Simulation summary

HSE06 on r2SCAN geometries predicts that SiGe (F-43m) at a substitutional Tl doping level of 7.3×10²⁰ cm⁻³ (Si-site dopant fraction x = 3.12%) (ordered alloy, periodic array of neutral dopants, at the undoped r2SCAN lattice, no spin-orbit coupling) (remark: this method missed its lab check) has a calculated change in the gap between the host-like VBM and CBM on doping of -0.185 eV.

ωB97M-V//ωB97X-D3(BJ) predicts that the gas-phase ion-pair formation e⁻ + Sn(OtBu)2 → Sn(OtBu)⁺ + OtBu⁻ + e⁻ (remark: not checked against measurements) has a thermochemical threshold E_th(0 K) of 8.02 eV.

r²SCAN gives an O atom (bonded to 3 In and 1 Zn; 3.94 Å from the defect) at an O vacancy (charge 0; the missing O was bonded to 2 In, 1 Ga and 1 Zn; nearest metals Ga at 1.7 Å, In at 2.0 Å, In at 2.2 Å, Zn at 2.2 Å and Zn at 3.1 Å) in amorphous InGaZnO_x (In/Ga/Zn molar ratio 2/1/1) (remark: such values missed their lab check; a learned potential made the glass; it may ionize in a larger cell) a NQCC C_Q for ¹⁷O of -1.56 MHz and a η_Q of 0.71.

r2SCAN+rVV10//rev-vdW-DF2 gives the formation of SiHCl2* and an adsorbed hydrogen atom from SiH2Cl2* on silicon-terminated C49-type TiSi2(021) (Miller indices for a < c < b) (remark: the same calculation in rev-vdW-DF2 missed its lab check; no saddle was found on the path) a proposed-path barrier height above the adsorbed initial state of 0.05 eV and a barrier along the proposed path, relative to the gas-phase reactant of -0.28 eV.

ωB97X-D3(BJ) predicts that gaseous OsOF3 (name: trifluorooxoosmium) has a lowest Hirshfeld spin population on a single F atom of 0.02 and a most positive spin population of an individual fluorine atom from Hirshfeld analysis of 0.12.

CCSD(T)-corrected RPA+rSE//r2SCAN+rVV10 gives RuCp2 adsorbed on dried amorphous SiO2, with strained, exposed Si and 1.4 free OH per nm² (associative (non-dissociative) adsorption at 0.69 nm⁻²) (remark: not checked against measurements; the cluster correction is less sure than usual; one small patch, and a learned potential made the glass; the surface is metastable, as it has a lower form) a ΔE_ads (negative means binding) of -0.70 eV.

r2SCAN+rVV10 gives the reaction Si-CH3 + HBr → Si-Br + CH4 of one molecule with one Si-CH3 bond in low-k organosilicate glass (SiCOH) with a 2:3 CH3:Si ratio (Si27C18O45H54 supercell) (one bond chosen for a low TS, 1.85 Å long, coordination 3 O + 1 C at the attacked Si and 3 H + 1 Si at the leaving C, angles to the bond at that C 110°, 111°, 112°) (remark: not checked against measurements; the glass is a bond-switching model) a pre-reaction complex (PRC) formation energy from the free gas molecule and the empty glass host of -0.35 eV.

ωB97M-V/SMD//B3LYP-D4 gives the aqueous cleavage of the Sn-O bond of Sn(OH)3-OSi(OH)3 (a cluster model of a silicate of Sn) by HF with H3O⁺ (3 further explicit waters, etchant at 1 mol/L, its parts already together, a path on which the metal first binds the new group) (remark: this method missed its lab check; includes the metal's uptake of water; the metal may hold too few waters; forms with a further bridge, which can be much lower, were left out) a relative Gibbs energy of the pre-reactive complex (25 °C, separated reactants as zero) of -63.2 kJ/mol, a G_rel of the 1st TS (forming Sn–F bond, 25 °C, zero at separated reactants) of -23.8 kJ/mol, a ΔG of the first intermediate (bond unbroken, new non-aqua ligand on the metal) vs. separated reactants at 25 °C of -96.5 kJ/mol, a free energy of intermediate 2, with the bond unbroken and a new non-aqua ligand on the metal centre, relative to the isolated reactants at 25 °C of -64.3 kJ/mol, a G_rel of the 3rd TS (Sn-O bond-breaking step, T = 25 °C, zero at isolated reactants) of -25.3 kJ/mol and a Gibbs energy ΔG of the post-reactive complex relative to the reactants at infinite separation (25 °C) of -70.2 kJ/mol.

DLPNO-CCSD(T)/CBS//B3LYP-D4 plus ωB97M-V/SMD solvation predicts that the aqueous reaction of water with the SiO2 model cluster Si(OH)3-OSiH3 that breaks the Si–O bond (1 further explicit water, in pure water, associative path) (remark: this method missed its lab check) has a relative Gibbs energy of the pre-reactive complex (25 °C, separated reactants as zero) of 16.7 kJ/mol, a G_rel of the 1st TS (forming Si–O bond, 25 °C, zero at separated reactants) of 104.4 kJ/mol, a ΔG_IM relative to the sum of the isolated reactants (adduct intermediate, T = 25 °C) of 96.5 kJ/mol, a Gibbs energy change from the separated reactants to transition state 2 (Si–O bond scission accompanied by 2 hydrogen transfers) at 25 °C of 121.7 kJ/mol and a Gibbs energy ΔG of the post-reactive complex relative to the reactants at infinite separation (25 °C) of 33.5 kJ/mol.

harmonic transition-state theory on RPBE//rev-vdW-DF2 predicts that the decomposition of surface-bound MoOCl4 to surface-bound MoCl4 and O on Mo(110) with 10.7 coadsorbed Si atoms per nm² (lateral cell area: 1.12 nm²) (remark: the surface itself rearranges; an adsorbed state may be short-lived; it may split as it lands; a ligand has nearly left the adsorbed molecule; may be too fast, as any rise to the separated fragments isn't counted) has a log10(k_f/s⁻¹) at 200 °C of 6.0, a log10(k_f/s⁻¹) at 300 °C of 7.1 and a log10(k_f/s⁻¹) at 400 °C of 7.9.

GGA-PBEsol predicts that La-substituted polar orthorhombic ZrO2 with La on 6.25% of cation sites and 1.56% of the O sites vacant to compensate it ((001) film, +2% biaxial strain, one Zr30La2O63 SQS) (remark: not checked against measurements) has a unit-cell dimension a of 5.390 Å, a b-axis length of 5.178 Å and a lattice parameter c of 5.055 Å.

rev-vdW-DF2 gives substitutional Al on one Si site 6.1 Å below the Si-terminated CoSi2(111) surface (remark: this method missed its lab check on pure metals; the thin clean slab is slightly more stable with its upper planes slid) a substitution energy E_sub (Al on the Si site, elemental solid reference states) of 0.09 eV.